* ZrMoS4 (Cmmm), at 3 GPa: TPSS DOS within ~0.2 eV of EF 0.741 states/eV per atom
* MoNb2TiN4 (P3m1), (11-20) biaxial strain, ε∥ = +1%, ε⊥ = 0: r²SCAN DOS within ~0.2 eV of EF 0.372 states/eV per atom, strain energy 4.893 meV per atom, mean in-plane stress (negative in compression) 7.751 GPa
* CuTaBr2F (Pmmm): r²SCAN (remark: doubtful: a missing or small moment may come from starting with too little spin, or none) DOS within ~0.2 eV of EF 0.520 states/eV per atom
* FeTe2 (P-3m1): LAK (remark: not the ground state) DOS within ~0.2 eV of EF 0.803 states/eV per atom, mean carrier speed at the Fermi energy 3.865 10⁵ m/s, spin polarization around the Fermi energy -28.55 %, largest on-site spin moment 2.467 Bohr magnetons